First-principles data

* Cs4AgAuBi2 [C2/m]: PBEsol+D3 ΔH_mix relative to Cs2AuBi (Cmcm) and Cs2AgBi (Cmcm) 1.534 meV per atom